Simulation summary

## cubic Zn6SnPbO2 in Fm-3m, cubic
WC results
near-Fermi-level density of states (DOS, window half-width ≈ 0.2 eV): 0.363 states/eV per atom

## CrWN2 in Pmm2, +1% uniaxial strain along [010]
GGA-PBE results
near-Fermi-level density of states (DOS, window half-width ≈ 0.2 eV): 0.656 states/eV per atom
mean carrier speed at the Fermi energy: 3.249 10⁵ m/s
strain energy: 1.757 meV atom⁻¹
stress along the uniaxial loading direction (positive for tension): 5.803 GPa

## CoAg in P3m1, -1.5% biaxial strain in the (0001) plane
GGA-PBEsol results
near-Fermi-level density of states (DOS, window half-width ≈ 0.2 eV): 0.520 states/eV per atom
mean carrier speed at the Fermi energy: 5.277 10⁵ m/s
spin polarization near the Fermi level: -42.51 %
maximum site-projected spin moment: 1.767 μ_B
strain energy: 7.040 meV atom⁻¹
average in-plane stress (tensile positive): -5.621 GPa

## Sc2SeTe2 in P-6m2, +1% biaxial strain in the (0001) plane
GGA-PBE results
remark: doubtful
near-Fermi-level density of states (DOS, window half-width ≈ 0.2 eV): 0.058 states/eV per atom